Calculated properties

With HSE06, we obtain for Mg4TcN5 (I-4) a computed min. direct gap of 2.64 eV, a computed band gap with SOC of 2.62 eV, a D$_{calc}$ of 3.41 g cm⁻³ and a formation energy with respect to competing phases of 68 meV/atom. Calculations on Li$_{4}$Mg$_{5}$Ta$_{2}$O$_{12}$ (#5) with HSE06 yield a computed min. direct gap of 5.63 eV.